r²SCAN predicts that Ga4AlPAs4 (space group R3m) has a directionally averaged hole effective mass (harmonic mean) of 0.176 m_0.
GGA-PBEsol gives Al1 Co1 Mn2 (space group F-43m) (-1% uniaxial deformation along [001]) (remark: doubtful) a calculated energy band gap of 0.00 eV.
PBEsol+SOC predicts that LaScAl2 (space group Fm-3m) has a calculated energy band gap of 0.00 eV.
GGA-PBEsol predicts that Br2 Cl1 In1 Mg1 (space group P4/mmm) (+1% uniaxial deformation along [110]) (remark: without LO-TO splitting) has a maximum zone-center phonon frequency (no LO-TO splitting) of 344 cm⁻¹.
HSE gives β-Ge3N4 (space group P63/m) a calculated energy band gap of 3.76 eV.
SevenNet-l3i5 (machine-learned potential) predicts that Ca3 Cd2 Se4 Te1 (space group Cm) has a formation energy from the elements of -1.33 eV per atom.
DFT-LDA predicts that Rb2PdH6 (space group Fm-3m) (+0.8% uniaxial strain along [110]) has an energy relative to the unstrained structure of 0.028 meV atom⁻¹ and a uniaxial normal stress (compression negative) of 0.166 GPa.
GGA-PBEsol predicts that RhSn2 (space group Fm-3m) (remark: without LO-TO splitting) has a maximum zone-center phonon frequency (no LO-TO splitting) of 164 cm⁻¹.
GGA-PBEsol gives Ga4B3P7 (space group R3m) a polycrystalline shear wave velocity of 4.350 km s⁻¹ and a θD from elastic constants of 565.4 K.
HISS gives V4MoAl (space group P4/mmm) a lowest Γ-point phonon frequency excluding acoustic modes (imaginary reported as negative) of 42.71 cm⁻¹.
TM gives In1 La2 N1 Sc1 (space group P4/mmm) an average volume per atom of 23.8 Å3/atom.
PET-OMAD-S+D3(BJ) (machine-learned potential) gives ordered Al0.2Ga0.8N (space group I4/m) an average volume per atom of 9.0 Å3/atom.